Simulation summary

Calculations on an H atom (neighbours Zn at 1.72 Å (which has 4 O), In at 1.79 Å (5 O); nearest O at 2.35 and 2.48 Å) at interstitial H (charge -1; as H on metal; nearest metals Zn at 1.7 Å, In at 1.8 Å, Zn at 2.8 Å, In at 2.8 Å and Ga at 2.9 Å) in amorphous InGaZnO4 with HSE06 on r2SCAN geometries (remark: such values missed their lab check, which had only other elements; a learned potential made the glass; usually not the lowest form at this charge) yield a ²H quadrupole coupling constant C_Q of 0.083 MHz and a quadrupolar asymmetry parameter η_Q of 0.03.